Computed values

ordered In0.5Al0.5P0.75Sb0.25 (space group No. 25) / PET-OMat-S+D3(BJ) (machine-learned potential) / lowest optical phonon at the zone centre (negative if imaginary): 43.61 cm⁻¹ / mean lattice thermal conductivity at 300 K: 11.62 W/(m K) / mean lattice thermal conductivity at 300 K with a single isotope of each element: 11.67 W/(m K)
HfZrNi4 (space group F-43m) / MACE-MPA-0 (machine-learned potential) / lowest optical phonon at the zone centre (negative if imaginary): 87.33 cm⁻¹